Calculated properties

## tetragonal Mg4IrPd3 (P4/mmm)
r2SCAN results
imaginary part of the interband dielectric function at 3 eV: 7.8
imaginary part of the interband dielectric function at 5 eV: 4.6

## orthorhombic Hf3Ru4P4 (Immm)
r2SCAN results
5d-projected electron count per Hf site in the occupied bands: 3.1
centroid of the occupied Hf 5d PDOS (E_F = 0): -3.31 eV
4d-projected electron count per Ru site in the occupied bands: 7.3
centroid of the occupied Ru 4d PDOS (E_F = 0): -3.10 eV
3p-projected electron count per P site in the occupied bands: 3.5
centroid of the occupied P 3p PDOS (E_F = 0): -5.36 eV

## orthorhombic Hf2BN (Cmcm)
r2SCAN results
elastic stiffness C11: 411 GPa
elastic stiffness C12: 172 GPa
elastic stiffness C13: 121 GPa
elastic stiffness C22: 343 GPa
elastic stiffness C23: 145 GPa
elastic stiffness C33: 456 GPa

## trigonal TiVAt6 (P-31m)
r2SCAN+rVV10 results
ab-plane hole mass: 8.4 mₑ
c-axis hole effective mass: 0.65 mₑ